Calculated properties

Q: What does r²SCAN give for La2PdCu3Al4 (space group P-4m2)?
A: The D(E) averaged from about 0.4 eV below to about 0.4 eV above E_F is 0.616 states/eV per atom.